* BaSrAs2 in P-62m: r²SCAN+rVV10 mean vibrational wavenumber of the Ba sublattice 90 1/cm, mean vibrational wavenumber of the Sr sublattice 113 1/cm, mean vibrational wavenumber of the As sublattice 129 1/cm
* Na$_{4}$OBr$_{2}$ in I4/mmm: r²SCAN mean vibrational wavenumber of the Na sublattice 168 1/cm, mean vibrational wavenumber of the O sublattice 346 1/cm, mean vibrational wavenumber of the Br sublattice 76 1/cm
* La5Sn3Br in P63/mcm: r²SCAN mean vibrational wavenumber of the La sublattice 85 1/cm, mean vibrational wavenumber of the Sn sublattice 94 1/cm, mean vibrational wavenumber of the Br sublattice 120 1/cm
* SrGe$_{2}$P$_{2}$ in R-3m: r²SCAN+rVV10 mean vibrational wavenumber of the Sr sublattice 124 1/cm, mean vibrational wavenumber of the Ge sublattice 131 1/cm, mean vibrational wavenumber of the P sublattice 248 1/cm
* BaNd₂NiO₅ in Immm: r²SCAN+U mean vibrational wavenumber of the Ba sublattice 82 1/cm, mean vibrational wavenumber of the Nd sublattice 154 1/cm, mean vibrational wavenumber of the Ni sublattice 215 1/cm, mean vibrational wavenumber of the O sublattice 356 1/cm
* SnP$_{2}$N$_{4}$ in Cmm2: r²SCAN mean vibrational wavenumber of the Sn sublattice 124 1/cm, mean vibrational wavenumber of the P sublattice 582 1/cm, mean vibrational wavenumber of the N sublattice 648 1/cm
* silver metagermanate in P2$_{1}$2$_{1}$2$_{1}$: r²SCAN mean vibrational wavenumber of the Ag sublattice 98 1/cm, mean vibrational wavenumber of the Ge sublattice 283 1/cm, mean vibrational wavenumber of the O sublattice 437 1/cm
* MnKP in P4/nmm: r²SCAN mean vibrational wavenumber of the K sublattice 125 1/cm, mean vibrational wavenumber of the Mn sublattice 170 1/cm, mean vibrational wavenumber of the P sublattice 236 1/cm
* Mn$_{2}$GdO$_{5}$ in Pbam: r²SCAN+U mean vibrational wavenumber of the Gd sublattice 138 1/cm, mean vibrational wavenumber of the Mn sublattice 319 1/cm, mean vibrational wavenumber of the O sublattice 457 1/cm
* sodium plumbite in Pbcn: r²SCAN mean vibrational wavenumber of the Na sublattice 192 1/cm, mean vibrational wavenumber of the Pb sublattice 94 1/cm, mean vibrational wavenumber of the O sublattice 352 1/cm
* Bi$_{2}$SeO$_{10}$Te$_{2}$ in C2/c: r²SCAN mean vibrational wavenumber of the Bi sublattice 97 1/cm, mean vibrational wavenumber of the Te sublattice 183 1/cm, mean vibrational wavenumber of the Se sublattice 325 1/cm, mean vibrational wavenumber of the O sublattice 408 1/cm
* GaInCu$_{2}$Te$_{4}$ in I-4: r²SCAN+rVV10 mean vibrational wavenumber of the Cu sublattice 126 1/cm, mean vibrational wavenumber of the In sublattice 118 1/cm, mean vibrational wavenumber of the Ga sublattice 159 1/cm, mean vibrational wavenumber of the Te sublattice 118 1/cm